DFT results

Within r²SCAN, AuPdCa2P2 [P-6m2] (remark: doubtful) is found to have a resistivity from phonons at 300 K (along c) of 5497 μΩ cm.